Computed values

We ran WC on tetragonal InAl2NP2 [I-4m2] (ε_[001] = -4.5%, uniaxial) and found that its E_strain is 6.697 meV atom⁻¹ and its uniaxial stress σ (positive in tension) is -2.571 GPa. When TiW3 [P4/mmm] is calculated with r2SCAN meta-GGA, the V/N is 16 Å³ per atom. When CsYIn2Br3Cl3 [P1] is calculated with HSE06 hybrid DFT, the computed band gap E_g is 4.2 eV. When TiAu2 [I4/mmm] (+2.4% biaxial strain in the (100) plane) is calculated with PBEsol+SOC, the magnetization M is 0.1 Bohr magnetons per atom. When tetragonal LiZn2GaSe4 [I-42m] is calculated with v2-sregTM, the direction-averaged hole mass m_h (harmonic mean) is 0.415 m0. When orthorhombic Nb2Pd3 [Immm] (ε_[010] = +1.5%, uniaxial) is calculated with HSE06 hybrid DFT, the V/N is 16 Å³ per atom. When hexagonal HfTaB4 [P6/mmm] (in the HfZrB4 lattice) is calculated with r2SCAN meta-GGA, the density of states within about 0.2 eV of the Fermi energy is 0.233 states/eV per atom, the intraband plasma frequency ω_p (isotropic average) is 7.036 eV, the ω_p (basal plane) is 7.134 eV, the ħω_p,c is 6.837 eV, the bulk resistivity × MFP, directional mean is 9.229 10⁻¹⁶ Ω m² and the ρ_0λ within the basal plane is 8.945 10⁻¹⁶ Ω m². When In3AlSb3As [Cm] (-1% uniaxial strain along [100]) is calculated with r2SCAN meta-GGA (remark: without LO-TO splitting), the highest Γ-point phonon frequency is 323 cm-1. When cubic W3Cr [Fm-3m] is calculated with HSE06 hybrid DFT, the lowest q = 0 optical phonon frequency ν_opt (minus sign if imaginary) is 176.1 cm-1. We ran PET-OMat-S (machine-learned potential) on tetragonal ordered Mg0.5Zn0.5Se [P-4m2] (+2.25% isotropic strain within the (001) plane) and found that its E_strain is 4.543 meV atom⁻¹ and its avg. in-plane stress (+ = tension) is 1.243 GPa. When triclinic CdInAlSe3Te [P1] (ε_[100] = +2.4%, uniaxial) is calculated with r2SCAN meta-GGA, the distance from Al to its farthest first-shell neighbor is 2.632 Å and the average Poisson strain is -0.826 %. We ran r2SCAN meta-GGA on trigonal ordered Mg0.25Hg0.75S [P3m1] and found that its computed E_g^dir is 0.428 eV.